Computed values

formula; symmetry; system; functional; remark; result
gaseous Mo(SiH3)Cp(CO)3; -; -; ωB97X-D3(BJ); -; dipole moment 4.25 D
monoclinic ZrO2; P21/c; Te on O's site, on the O site with 4 Zr neighbours at a mean 2.21 Å, net spin 0 μB at charge +4 and 1 μB at charge +3; DD-r2SCAN; "it has rearranged away from the named sites; one charge is never the lowest (negative U); an unsure charge correction; the host also self-traps holes; such barriers missed their lab check, and real ones can be far lower"; "classical capture barrier from the configuration-coordinate curves (hole capture at charge +3) 0.63 eV; Marcus capture barrier (hole capture at charge +3) 0.61 eV"
gaseous HfF4(OH2); -; name: aquatetrafluorohafnium; ωB97M-V//ωB97X-D3(BJ); -; "Hf 5d share of the extra electron's orbital in the fragmented anion 50 %; Hf 6s share of the extra electron's orbital in the fragmented anion 41 %; share of the extra electron's orbital in the fragmented anion that lies outside the free atoms' occupied shells 6 %; root-mean-square radius of the extra electron's orbital in the fragmented anion 1.8 Å"
amorphous oxide with a metal composition of In:Ga:Zn = 4:2:3; -; "In atom (bonded to 4 O and 1 H; to 5 O without the defect; 1.84 Å from the defect) at interstitial H (charge -1; as H on metal; nearest metals Ga at 1.8 Å, In at 1.8 Å, Zn at 2.5 Å, In at 2.8 Å and Ga at 2.8 Å)"; r²SCAN; "not checked against measurements; a learned potential made the glass; usually not the lowest form at this charge; without the cell's charged background, about 0.2 eV higher per unit of positive charge; with the core hole its sign may differ"; "initial-state In 1s binding-energy shift (relative to its element's mean in the defect-free film) 0.23 eV; initial-state In 1s binding-energy shift (relative to the same atom without the defect) 0.06 eV"
Cu₂O(100) slab with 5.6 bridge-bonded OH per nm² (native Cu oxide model); -; bis(tert-butylimido)bis(dimethylamido)molybdenum adsorbed, in-plane cell area 1.43 nm²; r2SCAN+rVV10; -; "shortest distance from the molecule's N to the surface's H 1.93 Å; net Bader charge of the adsorbed molecule 0.04 e"
bare Ru(0001); -; "reaction [C2H4S2]H* + Ru(EtCp)2 → [C2H4S2]Ru(EtCp)* + EtCpH (Ru(EtCp)2 = bis(ethylcyclopentadienyl)ruthenium) at a full inhibitor layer of 1,2-ethanedithiol (bound by ethanedithiol → C2H5S2* + ½ H2; 3.2 per nm²), 1.57 nm² cell, gas at 10 Pa"; transition-state theory on rev-vdW-DF2//r2SCAN+rVV10; "not checked against measurements; with estimated vibrations"; log10 of the rate constant of the reaction from the adsorbed state in s⁻¹ (250 °C) -3.6
the reaction CCHCHCHCCH2CH2CHO* + O* → CCHCHCHCCH2CH2CO* + OH* on Rh(111); -; -; rev-vdW-DF2; -; "C-H distance in the transition state (breaking bond) 1.30 Å; H-O distance in the transition state (forming bond) 1.39 Å; magnitude of the transition state's imaginary frequency (rigid slab) 1220 cm-1; net Bader charge on the adsorbate in the transition state -1.35 e; zero-point correction to the forward barrier -0.15 eV"
(100)-oriented orthorhombic HfO₂ on amorphous Al₂O₃; -; "Al atom (bonded to 6 O at 1.88 to 2.15 Å; 4.5 Å into the amorphous Al2O3 from the interface) in a stack"; r2SCAN ΔSCF on HSE06 geometries; "atoms' shifts narrowly missed their lab check; one small model of the interface; the frozen core made Al's shifts 12% off in test molecules"; core-level Al 2p binding-energy shift (relative to the mean line inside the amorphous Al2O3) 0.51 eV
amorphous oxide with a metal composition of In:Ga:Zn = 4:1:1; -; "In atom (bonded to 5 O; 2.41 Å from the defect) at interstitial H (charge -1; as a hydroxyl; nearest metals Zn at 2.2 Å, In at 2.4 Å, In at 2.6 Å, Ga at 2.7 Å and Zn at 3.2 Å)"; r²SCAN; "not checked against measurements; a learned potential made the glass; the structure isn't a minimum in HSE06; metals trap two of the electrons, and in HSE06 such forms are almost never as stable as charge +1; includes a lasting rearrangement of the glass; without the cell's charged background, about 0.2 eV higher per unit of positive charge; with the core hole its sign may differ"; "initial-state In 1s binding-energy shift (relative to its element's mean in the defect-free film) -0.04 eV; initial-state In 1s binding-energy shift (relative to the same atom without the defect) 0.07 eV"
amorphous SiO2 with 4.1 OH per nm²; -; reaction OH* + phenol → OPh* + H2O, 1.45 nm² cell; rev-vdW-DF2//r2SCAN+rVV10; "r2SCAN+rVV10 missed its lab check on barriers; one patch of a glass that a learned potential made; the adsorbed and transition states count from slightly different forms of the surface; the slab has a lower form"; activation barrier (from the adsorbed state) 1.45 eV
isolated neutral Ti–La diatomic system; -; head-on approach along the lowest potential curve found, at the stated c.m. energy; scalar-relativistic ωB97M-V; not checked against measurements; "distance of closest approach (at 1 eV) 1.898 Å; distance of closest approach (at 3 eV) 1.793 Å; distance of closest approach (at 10 eV) 1.613 Å; distance of closest approach (at 30 eV) 1.389 Å; distance of closest approach (at 100 eV) 1.108 Å; distance of closest approach (at 300 eV) 0.860 Å"
AB-type thermal ALD cycle (A = RuH₂(PF₃)₄, B = SiH₂Cl₂) for RuSi on the Ru/Si termination of CsCl-type RuSi(110); -; doses: 10 Pa for 2 s then 100 Pa for 10 s, with 5 s purges; a mean-field microkinetic model on r2SCAN+rVV10//rev-vdW-DF2 (worse than guessing on published processes); "this model missed its lab check; growth from the precursor alone may be false; some by-products' volatility is assumed; self-limited growth, off the film's composition; not yet steady"; "net Ru growth per cycle (200 °C) 0.59 atoms/nm²; net Si growth per cycle (200 °C) 0.88 atoms/nm²"
Mo; Im3̄m; stretched along [100], otherwise unconstrained; r²SCAN; -; "true tensile stress (at 1% tensile strain) 3.96 GPa; true tensile stress (at 2.5% tensile strain) 9.58 GPa; true tensile stress (at 5% tensile strain) 18.0 GPa; true tensile stress (at 7.5% tensile strain) 24.6 GPa; true tensile stress (at 10% tensile strain) 29.4 GPa; true tensile stress (at 12.5% tensile strain) 31.5 GPa"
3C-SiC; F-43m; Mn on C's site, charge +2, 3 unpaired electrons, Mn relaxed off the site, like an interstitial beside a vacancy; PBEsol (partly with r2SCAN force constants) + T-matrix; "not checked against measurements; the defect's scattering is probably a little low; a weak resonance can come from the cell's size; leaves out scattering by the defect's spin or reorientation; from a small supercell, whose images affect the defect strongly"; resonant phonon-scattering frequency 3.6 THz
gas-phase dissociative electron attachment e⁻ + CoCp(CO)(PH3) → Co(CO)(PH3)⁻ + Cp; -; -; ωB97M-V//ωB97X-D3(BJ); "not checked against measurements; the double hybrid and the other functionals disagree; a ground state's spin is unsure; spin-contaminated; a structure keeps a stray imaginary mode"; thermochemical threshold energy at 0 K 3.22 eV
Si-terminated bare CoSi₂(111) surface (outermost trilayer Si-Co-Si); -; "surface Co atom (bonded to 7 Si, and to Hf of the adsorbate; 0.5 Å below the adsorbate-free surface's top heavy atom) beside intact adsorbed HfCl4, surface concentration Γ = 0.91 nm⁻²"; PBEsol ΔSCF on r2SCAN+rVV10 geometries; "its lab check passed, but had no case like this; its calibration, in a metal, may not carry over; at best metastable, as a reacted form is lower"; core-level Co 2p3/2 binding energy (from the Fermi level, calibrated to one measured line) 778.74 eV
clean α-Al₂O₃(0001) surface; -; etch step CCl4(g) → CCl3 (near the surface, with no covalent bond to it) + Cl (on 1 Al), where the CCl3 is held as a cation (CCl4 breaking its C-Cl bond), 1.37 nm² slab cell; RPBE//r2SCAN+rVV10; not checked against measurements; adsorption energy before reaction (negative if bound) 0.12 eV
amorphous indium gallium oxide with an atomic In:Ga ratio of 1:1; -; "O atom (bonded to 1 In and 2 Ga; 2.73 Å from the defect) at an O vacancy holding two H (charge +2; as one H on metal and a hydroxyl; the missing O was bonded to 1 In and 2 Ga; nearest metals Ga at 1.8 Å, Ga at 1.9 Å, In at 2.4 Å, Ga at 3.4 Å and In at 3.8 Å)"; LAK on r2SCAN geometries; "such values missed their lab check; a learned potential made the glass"; quadrupole coupling C_Q of ¹⁷O 3.82 MHz
a free-standing (-111) film of 5 cation layers cut from monoclinic (P21/c) HfO2; -; at -1.5% biaxial strain, bare; r2SCAN+rVV10; not checked against measurements; "spacing between cation layers 1 and 2 (counted from the surface, mean of both faces) 3.176 Å; spacing between cation layers 2 and 3 (counted from the surface, mean of both faces) 3.167 Å"
gaseous NbMe; -; name: methylniobium; ωB97X-D3(BJ); -; Nb-C distance 2.157 Å
O vacancy holding one H in amorphous In-Ga oxide (In:Ga = 3:1); -; -; HSE06; "a learned potential made the glass; not checked against measurements; the RPA puts such levels lower in energy; leaves out sites that trap nothing; some of its traps are shallow in r2SCAN, and may ionise in a larger cell"; "standard deviation over sites of the transition level (+1/-1) 0.34 eV; standard deviation over sites of the transition level (+1/-1, after any downhill hop at each charge) 0.37 eV"
YGa6; P4/nbm; r2SCAN structure; LAK; -; "product ρλ of resistivity and mean free path (constant mean free path, along a) 20.9 ×10⁻¹⁶ Ω m²; product ρλ of resistivity and mean free path (constant mean free path, along c) 57.9 ×10⁻¹⁶ Ω m²; product ρλ of resistivity and mean free path (constant mean free path, from the conductivity's mean over directions) 26.6 ×10⁻¹⁶ Ω m²"
Al(C₂H₅)_ads → Al_ads + C₂H₅_ads on Al/Ni-terminated NiAl(110); -; -; harmonic transition-state theory on rev-vdW-DF2; this method missed its lab check on barriers; "log10 of the forward rate constant in s⁻¹ (200 °C) -2.5; log10 of the forward rate constant in s⁻¹ (300 °C) 0.1; log10 of the forward rate constant in s⁻¹ (400 °C) 1.8; log10 of the backward rate constant in s⁻¹ (300 °C, per site at unit coverages) 10.9"
aqueous-phase scission of the aluminum–oxygen bond in Al(OH)₂(H₂O)-OAl(OH)₂(H₂O) (a molecular model for Al₂O₃) by the OH⁻ ion; -; extra explicit H2O: 3, etchant: 1 mol/L, reaction type: hydrolysis; ωB97M-V/SMD//B3LYP-D4; "this method missed its lab check; includes the metal's uptake of water; the metal may hold too few waters; forms with a further bridge, which can be much lower, were left out"; "Gibbs energy of the reactant complex relative to the separated reactants (25 °C) -61.3 kJ/mol; Gibbs energy of the transition state relative to the separated reactants (Al-O breaks, 25 °C) -32.4 kJ/mol; Gibbs energy of the product complex relative to the separated reactants (25 °C) -47.8 kJ/mol"
an extra Ga atom in hydrogenated amorphous silicon carbide (SiC:H) with 42% H; -; Fermi level at mid-gap; r2SCAN+rVV10 on r2SCAN geometries; "not checked against measurements; the glass is a bond-switching model; no lower charge was tried"; most stable charge state 0.00 e
lanthanum and tantalum co-doped ZrO₂, monoclinic P21/c polymorph, 12.5% and 12.5% of cation sites respectively; -; fully relaxed Zr₂₄La₄Ta₄O₆₄ supercell, one special quasi-random structure; r²SCAN; not checked against measurements; "shortest edge of the pseudocubic cell 5.199 Å; middle edge of the pseudocubic cell 5.295 Å; longest edge of the pseudocubic cell 5.355 Å"
bare (111) face of copper; -; "reaction RuCp2 → C10H9Ru* + H* (by C-H scission; RuCp2 = bis(cyclopentadienyl)ruthenium) at a full inhibitor layer of butanethiol (bound by BuSH → C4H9S* + ½ H2; 6.1 per nm²), at a gas pressure of 10 Pa, in a 1.48 nm² simulation cell"; transition-state theory on r2SCAN+rVV10; "not checked against measurements; a surface atom is drawn up, over an unknown barrier; from a constrained structure, not a true saddle; the final products' energy is unknown; with estimated vibrations"; "log10 of the net rate per site in s⁻¹, ignoring competing reactions (150 °C) -52.0; log10 of the net rate per site in s⁻¹, ignoring competing reactions (250 °C) -42.0; log10 of the net rate per site in s⁻¹, ignoring competing reactions (350 °C) -35.2"
amorphous oxide with a metal composition of In:Ga:Zn = 10:1:1; -; "O atom (of a hydroxyl; neighbours In at 2.20 Å (which has 5 O), In at 2.22 Å (6 O), In at 2.25 Å (5 O); H at 0.971 Å; 0.97 Å from the defect) at interstitial H (charge -1; as a hydroxyl; nearest metals In at 2.4 Å, In at 2.5 Å, In at 2.5 Å, In at 2.6 Å and In at 3.1 Å)"; HSE06 on r2SCAN geometries; "such values missed their lab check; a learned potential made the glass; it may ionize in a larger cell; metals trap two of the electrons, and in HSE06 such forms are almost never as stable as charge +1; includes a lasting rearrangement of the glass"; "quadrupole coupling C_Q of ¹⁷O -4.72 MHz; field-gradient asymmetry η 0.37"
unsupported 10-cation-layer Hf₀.₅Zr₀.₅O₂ (111) slab cleaved from the monoclinic P21/c phase; -; alternating Hf/Zr atomic layers, clean surfaces; r2SCAN+rVV10; not checked against measurements; "surface energy (mean of both faces) 1.6 J/m²; energy relative to the bulk monoclinic (P21/c) phase 251.3 meV per cation; magnitude of the difference between its faces' vacuum levels 0.05 eV"
amorphous Ga-Zn oxide (Ga:Zn = 5:1); -; "O atom (bonded to 3 Ga; 2.91 Å from the defect) at an O vacancy holding one H (charge -1; as H on metal; the missing O was bonded to 3 Ga; nearest metals Ga at 1.5 Å, Ga at 1.7 Å, Ga at 1.9 Å, Ga at 3.3 Å and Ga at 3.5 Å)"; r²SCAN; "such values missed their lab check; a learned potential made the glass; metals trap two of the electrons, and in HSE06 such forms are almost never as stable as charge +1"; "quadrupole coupling C_Q of ¹⁷O 5.05 MHz; field-gradient asymmetry η 0.56"
gas-phase reaction [Ti(OH)4]2 → 2 Ti(OH)4; -; -; a collision-limit estimate on PBE0-D3(BJ); "not checked against measurements; at the collision or kT/h limit"; log10 of an upper bound on the high-pressure rate constant in s⁻¹ (400 °C) 13.1
regular Zn-O bond near the boundary between an amorphous SiO₂ layer and its amorphous InGaZnO₄ underlayer (model 2); -; 0.1 Å into the amorphous SiO2 from interface 1, total charge 0, reaction: Zn-O + H2 → Zn-H + H-O; HSE06; "one path at one site in one model; may include a change elsewhere in the stack; not checked against measurements"; "forward barrier 1.48 eV; reverse barrier 1.37 eV; reaction energy (final less initial state) 0.10 eV"